Calculated properties

formula  functional  remark  Ea relative to separately adsorbed reactants [eV]
surface step Ru(CH2CHCHCH2)* + O* → Ru* + CH2CHCHCH2O* on the Ru(10-11) surface  RPBE//rev-vdW-DF2  only an estimate, as no saddle converged  2.14
reaction BH3* + I* → BH2* + HI* on the Mo(321) surface  RPBE//rev-vdW-DF2  -  2.55